Calculated properties

1. α-cristobalite SiO2(101) with 4.9 single silanols per nm², surface O atom (bonded to Si, and to Sb of the adsorbate; 0.4 Å below the adsorbate-free surface's top heavy atom) beside the adsorbed product of the step O-H* + SbBr3 → O-SbBr2* + HBr, coverage 0.61 per nm²: r2SCAN ΔSCF on r2SCAN+rVV10 geometries (remark: its lab check passed, but had no case like this; the product may have lower forms; less sure, as electrons probably drifted into a level that the hole pulls down) EB(O 1s) (adsorbate-free surface E_vac = 0, calibrated to one experimental line) 537.03 eV, O 1s chemical shift referenced to the substrate's own O 1s line -0.94 eV, O 1s final-state shift vs. the substrate line -0.73 eV
2. hydroxyl-covered monoclinic HfO2(-111) with OH densities of 2.3 nm⁻² (terminal) and 2.3 nm⁻² (bridging), O atom (in C4FeO4; bonded to C; one of 2 alike) of the adsorbed product of the step Fe(CO)5 → Fe(CO)4* + CO, areal coverage of 0.76 per square nanometer: r2SCAN ΔSCF on r2SCAN+rVV10 geometries (remark: its lab check passed, but had no case like this; the product may have lower forms; less sure, as electrons probably drifted into a level that the hole pulls down) EB(O 1s) (adsorbate-free surface E_vac = 0, calibrated to one experimental line) 538.65 eV, O 1s chemical shift referenced to the substrate's own O 1s line 3.44 eV, O 1s final-state shift vs. the substrate line 0.95 eV